Computed values

optB88-vdW predicts that Pd2Au8Ag in C2/m has a density of states N(E) averaged over approximately E$_F$ ± 0.4 eV of 0.307 states/eV per atom.
r²SCAN gives monoclinic Sn$_2$AgBa$_2$ in C2/m (remark: doubtful: this method may have relaxed the cell to another structure than the given one) a density of states N(E) averaged over approximately E$_F$ ± 0.4 eV of 0.519 states/eV per atom.
WC gives the point defect $\mathrm{Y_{Sc}}$ (site 1 of 4) in tetragonal In$_2$ZrSc$_9$ in P4/mmm (substitution level 1/18) a density of states N(E) averaged over approximately E$_F$ ± 0.4 eV of 1.406 states/eV per atom.
HSE predicts that monoclinic MoVAs$_4$ in Cm has a density of states N(E) averaged over approximately E$_F$ ± 0.4 eV of 0.311 states/eV per atom.